r2SCAN+rVV10 gives the reaction Mo(CO)6 → Mo(CO)5* + CO at a full inhibitor layer of butyltrihydroxysilane (bound by Si(nBu)(OH)3 + H* → SiC4H11O2* + H2O; 2.8 per nm²) on a-SiO2 (4.1 OH/nm²) (1.45 nm² of surface per supercell) (remark: not checked against measurements; from a constrained structure, not a true saddle; one patch of a glass that a learned potential made; the slab has a lower form) an E_TS relative to the separated reactants of 1.15 eV, an E_a from the adsorbed state of 1.82 eV and an inhibitor-induced shift in transition-state energy (inhibited minus uninhibited surface, each at its best site) of 0.78 eV.